Computed values

revM06 run on Y2SnTe4 (yttrium tin telluride) [Cm], at 0.5 GPa finished: calculated direct gap Eg,dir = 2.547 eV